{"compound": "ZnCo2Y2", "space_group": "P4/mbm", "method": "r2SCAN", "electronic DOS at the Fermi energy [per eV per atom]": 0.84}